## a Si dangling bond (backed by three O) near the interface of SiO2 on Si(110) (model 2), 3.5 Å into the amorphous SiO2 from interface 1
HISS results
remark: one site in one model; not converged with the cell's size; the same calculation in HSE06 missed its lab check
thermodynamic transition level ε(+1/0) relative to the Si valence band maximum: 0.90 eV